Calculated properties

CuSi4Zr2(001) slab in Cmcm, 5.5 Å film / PET-OMat-S (machine-learned potential) / surface energy γ: 1.73 J m⁻²